According to PBEsol on HSE06 geometries, B on Mg's site next to F on O's site in MgO (space group Fm-3m) (charge -1, spin 1/2, about Cs symmetry, nucleus: O with 5 Mg at 1.95 to 2.05 Å, 2.82 Å from the atom with the most spin) has an a$_{iso}$(¹⁷O) of -57.9 MHz, an electron–nuclear dipolar coupling constant T for ¹⁷O (A∥ = A$_{iso}$ + 2T) of -5.31 MHz, a C$_{Q}$(¹⁷O) of 1.69 MHz and a net spin within the atom's Voronoi cell of 0.051 electrons.

According to PBEsol on HSE06 geometries, a nearest-neighbor Sc$_\text{Hf}$–Vac$_\text{O}$ pair in ordered Hf$_{0.5}$Zr$_{0.5}$O$_{2}$ (space group Pc, monoclinic) (polar orthorhombic phase, Hf and Zr in alternate (001) planes, charge +2, spin 1/2, on the O site with 2 Hf and 1 Zr at a mean 2.11 Å, about C1 symmetry, nucleus: O with 1 Hf at 2.09 Å and 2 Zr at 2.10 to 2.16 Å, 2.6 Å from the atom with the most spin) has an a$_{iso}$(¹⁷O) of -4.84 MHz, an electron–nuclear dipolar coupling constant T for ¹⁷O (A∥ = A$_{iso}$ + 2T) of -9.17 MHz, a C$_{Q}$(¹⁷O) of 1.13 MHz and a net spin within the atom's Voronoi cell of 0.057 electrons.

At the DD-PBE0 on HSE06 geometries level, a nearest-neighbor Mg$_\text{Al}$–Y$_\text{Al}$ pair in alpha-alumina (space group R$\bar{3}$c, rhombohedral) (charge +1, spin 1, about C1 symmetry, nucleus: O with 4 Al at 1.88 to 2.05 Å, 2.44 Å from the atom with the most spin) shows an a$_{iso}$(¹⁷O) of -12.6 MHz, an electron–nuclear dipolar coupling constant T for ¹⁷O (A∥ = A$_{iso}$ + 2T) of -12.9 MHz, a C$_{Q}$(¹⁷O) of -1.10 MHz and a net spin within the atom's Voronoi cell of 0.146 electrons.

At the DFT-HSE06 level, Co on Hf's site in HfSiO4 (space group I41/amd) (charge -2, spin 3/2, about Cs symmetry, nucleus: O with 1 Si at 1.60 Å and 1 Hf at 2.03 Å, 2.33 Å from the atom with the most spin, mean of 2 alike) shows an a$_{iso}$(¹⁷O) of -5.89 MHz, an electron–nuclear dipolar coupling constant T for ¹⁷O (A∥ = A$_{iso}$ + 2T) of -1.84 MHz, a C$_{Q}$(¹⁷O) of -3.38 MHz, an asymmetry parameter of the electric-field-gradient (EFG) tensor of 0.19, a net spin within the atom's Voronoi cell of 0.022 electrons and an atomic s spin population ρ$_{s}$ (PAW sphere) of 0.002 electrons.

According to PBEsol on HSE06 geometries, a nearest-neighbor Cu$_\text{Zn}$–Mg$_\text{Zn}$ pair in wurtzite zinc oxide (charge +1, spin 1, about C1 symmetry, nucleus: O with 1 Cu at 1.89 Å, 1 Mg at 1.97 Å and 2 Zn at 2.03 to 2.04 Å, 1.89 Å from the atom with the most spin) has an a$_{iso}$(¹⁷O) of -6.21 MHz, an electron–nuclear dipolar coupling constant T for ¹⁷O (A∥ = A$_{iso}$ + 2T) of -7.16 MHz and a net spin within the atom's Voronoi cell of 0.141 electrons.

At the DFT-HSE06 level, Ni on Ti's site in anatase TiO2 (space group I41/amd) (charge +2, spin 1, about C2 symmetry, nucleus: O with 1 Ni at 1.84 Å and 2 Ti at 1.98 to 1.99 Å, 2.59 Å from the atom with the most spin, mean of 2 alike) (remark: a lower, rearranged state exists) shows an a$_{iso}$(¹⁷O) of -0.60 MHz, an electron–nuclear dipolar coupling constant T for ¹⁷O (A∥ = A$_{iso}$ + 2T) of -3.18 MHz, a C$_{Q}$(¹⁷O) of -7.96 MHz, an asymmetry parameter of the electric-field-gradient (EFG) tensor of 0.17, a net spin within the atom's Voronoi cell of 0.007 electrons and a p-orbital spin population in the atom's PAW sphere of 0.008 electrons.

According to r²SCAN on HSE06 geometries, Ti on Y's site in cubic Y2O3 (space group Ia-3) (charge +2, spin 1/2, on the Y site with 6 O at a mean 2.28 Å, about C1 symmetry, nucleus: O with 4 Y at 2.21 to 2.38 Å, 2.75 Å from the atom with the most spin) (remark: in a test radical the isotropic part was over 25% off the all-electron value) has an a$_{iso}$(¹⁷O) of -20.1 MHz and an electron–nuclear dipolar coupling constant T for ¹⁷O (A∥ = A$_{iso}$ + 2T) of -18.4 MHz.

According to r²SCAN on HSE06 geometries, a vacancy of O next to a vacancy of O in beta-Ga2O3 (space group C2/m) (charge +1, spin 1/2, on the O site with 3 Ga at a mean 1.91 Å and the O site with 3 Ga at a mean 1.87 Å, about C1 symmetry, nucleus: O with 4 Ga at 1.91 to 2.08 Å, 4.23 Å from the atom with the most spin) (remark: this charge is never the stable one; in a test radical the isotropic part was over 25% off the all-electron value) has an a$_{iso}$(¹⁷O) of -39.0 MHz and an electron–nuclear dipolar coupling constant T for ¹⁷O (A∥ = A$_{iso}$ + 2T) of -3.87 MHz.